Tb2FeC4 (Ibam); DFT-r2SCAN; energy of formation: -0.35 eV per atom